DFT results

Crystal	Space group	Theory	Remark	Orientationally averaged effective hole mass (harmonic average) [m_e]
monoclinic Al2TaSbO8	P2	DFT (r2SCAN)	doubtful	1.631
monoclinic ScGa3O6	Cm	PW91	doubtful	1.109
hexagonal KSrCO3F	P-6m2	DFT-PBEsol	doubtful	1.797
tetragonal MgSnO2	P4mm	LDA+U	doubtful	1.694